When tetragonal Sn2Co4Mn2C (No. 139) is calculated with r2SCAN, the resistivity times mean free path along worst axis is 23.9 ×10⁻¹⁶ Ω m².

When trigonal Zn2Pd3Ti4 (No. 164) is calculated with r2SCAN, the resistivity times mean free path along worst axis is 26.0 ×10⁻¹⁶ Ω m² and the spin polarisation of current is -28 %.

When orthorhombic Pt3Pd2Fe (No. 65) is calculated with r2SCAN, the resistivity times mean free path along worst axis is 13.8 ×10⁻¹⁶ Ω m² and the spin polarisation of current is 29 %.

We ran r2SCAN on monoclinic Sc5As2 (No. 15) and found that its resistivity times mean free path along worst axis is 44.3 ×10⁻¹⁶ Ω m² and its spin polarisation of current is -2 %.